DFT results

1. bare TiN(100), reaction C2H5S* + H2 → EtSH + H* at a full inhibitor layer of ethanethiol (bound by EtSH → C2H5S* + ½ H2; 5.0 per nm²), 1.78 nm² cell: optB88-vdW//r²SCAN+rVV10 (remark: r2SCAN+rVV10 missed its lab check on layers' densities and losses; from a constrained structure, not a true saddle) activation barrier (from the adsorbed state) 0.88 eV, transition-state energy (relative to the separated reactants) 0.84 eV
2. amorphous HfO2 with 6.7 OH/nm², reaction FC6H4NH2* → FC6H4NH2 at a full inhibitor layer of FC6H4NH2 (bound by FC6H4NH2 + OH* → C6H5NF* + H2O; 3.3 per nm²), 1.19 nm² supercell: rev-vdW-DF2//r²SCAN+rVV10 (remark: r2SCAN+rVV10 missed its lab check on layers' densities and losses; one patch of a glass that a learned potential made; the saddle may be that of another motion) activation barrier 0.35 eV